DFT results

Crystal & Symmetry & Theory & Near-Fermi-level density of states (DOS, window half-width ≈ 0.2 eV) [states/eV per atom] & Highest spin magnetic moment among all atomic sites [Bohr magnetons] \\
\hline
ScTiCu4 & P4/mmm & LDA & 0.545 & 0.021 \\